MoPt2 [Cmcm], neutral oxygen in an interstitial position, 36-atom cell by optB86b-vdW → average DOS within approximately ±0.4 eV of the Fermi level 0.611 states/eV per atom
V2GaC [P6_3/mmc], substitutional silicon on the gallium site, 1 in 8 by GGA-PBEsol → average DOS within approximately ±0.4 eV of the Fermi level 0.563 states/eV per atom
Sc4TeS [Imma] by v2-sregTM → average DOS within approximately ±0.4 eV of the Fermi level 0.811 states/eV per atom
B11 TiCu, substitutional lithium on the copper site, 25% Li by HSEsol → average DOS within approximately ±0.4 eV of the Fermi level 0.446 states/eV per atom
Sc2Zr2BiAs [I4mm], P substituting for Bi, 1 in 5 by GGA-PBEsol → average DOS within approximately ±0.4 eV of the Fermi level 0.818 states/eV per atom
Y2Ir2O7 [Fd-3m], In substituting for Ir, 1 in 8 by vdW-DF3-opt1 → average DOS within approximately ±0.4 eV of the Fermi level 0.433 states/eV per atom
Cs2TaCl4I2 [I4/mmm] by r²SCAN (remark: doubtful: a missing or small moment may come from starting with too little spin, or none) → average DOS within approximately ±0.4 eV of the Fermi level 0.745 states/eV per atom
Ca2Co3O8 [C2/m], substitutional chlorine on the oxygen site (site 1 of 3), 1 in 16 by GGA-PBEsol → average DOS within approximately ±0.4 eV of the Fermi level 0.482 states/eV per atom, spin polarization near the Fermi level -57.11 %, cell spin magnetic moment 5 Bohr magnetons, maximum atom-resolved spin moment 0.689 Bohr magnetons
Pt3AuZn2 [P4/mmm], neutral platinum vacancy (next to 4 Au, 4 Pt and 4 Zn), 24-atom cell by HSEsol → average DOS within approximately ±0.4 eV of the Fermi level 0.253 states/eV per atom
purple plague (AuAl2) [Fm-3m], substitutional magnesium on the aluminum site, 12.5% Mg by AM05 (remark: doubtful) → average DOS within approximately ±0.4 eV of the Fermi level 0.372 states/eV per atom
Pd4Au [Immm], neutral Pd vacancy (next to 1 Au and 11 Pd), 35-atom cell by r²SCAN → average DOS within approximately ±0.4 eV of the Fermi level 1.432 states/eV per atom
WAl5 [P6_322], substitutional mercury on the aluminum site (site 1 of 3), 1 in 30 by HISS → average DOS within approximately ±0.4 eV of the Fermi level 0.140 states/eV per atom
BiAuF6 [Immm] by r²SCAN → average DOS within approximately ±0.4 eV of the Fermi level 0.387 states/eV per atom
NiCu5Al6 [Cmmm], neutral copper vacancy (site 2 of 3), 36-atom cell by optB86b-vdW → average DOS within approximately ±0.4 eV of the Fermi level 0.237 states/eV per atom
In6GaTe4Se3 [Cm] by LAK → average DOS within approximately ±0.4 eV of the Fermi level 0.354 states/eV per atom
Sn3Si5C6Ge2 [P1], substitutional antimony on the silicon site (site 5 of 5), 1 in 10 by SOGGA (remark: doubtful: the cells may differ in a second way, such as a distortion that only some of them made, so their differences needn't come from the stated change) → average DOS within approximately ±0.4 eV of the Fermi level 0.149 states/eV per atom
V9Te8 [P1] by DFT-LDA (remark: doubtful: the cells may differ in a second way, such as a distortion that only some of them made, so their differences needn't come from the stated change) → average DOS within approximately ±0.4 eV of the Fermi level 0.739 states/eV per atom
Mg4Pd3In [P4/mmm], substitutional tin on the magnesium site, 1 in 16 by r²SCAN → average DOS within approximately ±0.4 eV of the Fermi level 0.320 states/eV per atom
La3Rh9B2Sb [P-3m1], substitutional chlorine on the boron site, 1 in 4 by GGA-PBEsol → average DOS within approximately ±0.4 eV of the Fermi level 0.622 states/eV per atom
Sc4CuAg5 [Cmmm] by SG4 → average DOS within approximately ±0.4 eV of the Fermi level 0.692 states/eV per atom, energy of mixing ΔE_mix (reference states: Sc2Ag3 and Sc2Cu3, both in space group I4/mmm) 13.74 meV per atom
Cs2TaBrI5 [I4mm] by r²SCAN → average DOS within approximately ±0.4 eV of the Fermi level 0.759 states/eV per atom
Nb5B2P [Fmmm], substitutional carbon on the phosphorus site, 1 in 4 by GGA-PBEsol (remark: doubtful: the average over energy may be far from the value at the Fermi level itself, and can even change the other way) → average DOS within approximately ±0.4 eV of the Fermi level 0.306 states/eV per atom
PtAu2Cu3 [C2/m], neutral Cu-on-Pt antisite, 36-atom cell by r²SCAN → average DOS within approximately ±0.4 eV of the Fermi level 0.273 states/eV per atom
Co2PdNi [P-6m2] by r²SCAN → average DOS within approximately ±0.4 eV of the Fermi level 0.991 states/eV per atom, spin polarization near the Fermi level -69.44 %, maximum atom-resolved spin moment 2.061 Bohr magnetons
URu2Si2 [C2/m], substitutional zirconium on the uranium site, 1 in 6 by HSE → average DOS within approximately ±0.4 eV of the Fermi level 0.366 states/eV per atom, spin polarization near the Fermi level 0.05 %, cell spin magnetic moment 2.346 Bohr magnetons, maximum atom-resolved spin moment 2.107 Bohr magnetons
Sc4Zr [C2/m], Hf substituting for Sc, 1 in 24 by TASK → average DOS within approximately ±0.4 eV of the Fermi level 1.292 states/eV per atom
Rh2CuAl [Fm-3m], substitutional platinum on the copper site, 1 in 8 by GGA-PBEsol → average DOS within approximately ±0.4 eV of the Fermi level 0.916 states/eV per atom
Zr3Pd2Al [P4/mmm], substitutional hafnium on the zirconium site (next to 4 Al, 4 Pd and 4 Zr), 1 in 12 by rev-vdW-DF2 → average DOS within approximately ±0.4 eV of the Fermi level 0.883 states/eV per atom
HfZrCSb [P-3m1] by r²SCAN → average DOS within approximately ±0.4 eV of the Fermi level 0.451 states/eV per atom
PdCr2Te4 [I41/amd], neutral Pd-on-Te antisite, 28-atom cell by DFT-LDA → average DOS within approximately ±0.4 eV of the Fermi level 0.698 states/eV per atom, spin polarization near the Fermi level 24.74 %, cell spin magnetic moment 21.59 Bohr magnetons, maximum atom-resolved spin moment 2.909 Bohr magnetons
Co3CuAl4 [P4/mmm], neutral Al vacancy (13-fold site), 32-atom cell by r²SCAN → average DOS within approximately ±0.4 eV of the Fermi level 0.364 states/eV per atom
NbIr [P4/mmm] by optB88-vdW → average DOS within approximately ±0.4 eV of the Fermi level 0.832 states/eV per atom